compound  system  functional  remark  mean Cl-In ICOHP for added Cl bonded to 2 In [eV]  avg. Cl-In bond order from ICOBI, added Cl on 2 In
initially clean bixbyite In$_2$O$_3$(111) with 1.7 O atoms per nm² each replaced by 2 Cl  periodic surface cell, 1.78 nm² in area  r2SCAN+rVV10  from a provisional projection  -3.04  0.42